Computed values

Si substituting for Ge in Zr3CuAl3Ge2 (P-62m) (1 in 6) was studied in PET-OMAD-S (machine-learned potential), where its substitution energy E_sub equals -0.24 eV.
A Se-on-P substitution (Se_P) in NiLaP (P6_3/mmc, hexagonal) (1 in 12) was studied in rVV10 (remark: doubtful: it includes the strain energy of another functional's geometry), where its substitution energy E_sub equals 0.01 eV.
Within MACE-MPA-0 (machine-learned potential), the (110) surface of Cs2TcBr6 (Fm-3m) (14.8 Å film) is found to have an E_surf of 0.07 J m-2.
Within vdW-DF-C09, the (001) surface of PtPd3Ag2 (P21/m) (8.4 Å film) is found to have a WF of 4.85 eV.
The (001) surface of ZrTa8Nb2 (C2/m) (7.1 Å film) was studied in DFT (PBEsol), where its calculated Eg equals 0.00 eV.
Within HSE12, the (11-20) surface plane of AcKSeTe (R3m, rhombohedral) (7.0 Å film) is found to have a calculated direct band gap of 2.493 eV.
Within HISS, the (11-20) surface plane of CuLi3Cl4 (R3m, rhombohedral) (9.5 Å film) is found to have a calculated Eg of 4.83 eV.
Within vdW-DF2, CsCuCdS2 (Cmme) is found to have an effective mass of electrons of 0.34 m_e.
Within DFT (PBEsol), Fe4Co3Pd (I4/mmm) is found to have an aggregate shear-wave velocity VS of 2.888 km/s and a Debye characteristic temperature from elastic data of 426.7 K.
Within DFT (PBEsol), Sc2AlB3N6 (P31m) (remark: doubtful: the cell and its end members may not have kept one structure) is found to have a mixing energy relative to AlBN2 and ScBN2 in the P3m1 structure of 15.83 meV/atom.
Zr3CoGe2 (Pnma) was studied in vdW-DF-cx (remark: doubtful: it includes the strain energy of another functional's geometry), where its enthalpy of formation equals -0.76 eV/atom.
The (001) surface of RuN2 (Pnnm) (4.0 Å film) was studied in optPBE-vdW, where its E_surf equals 1.75 J m-2.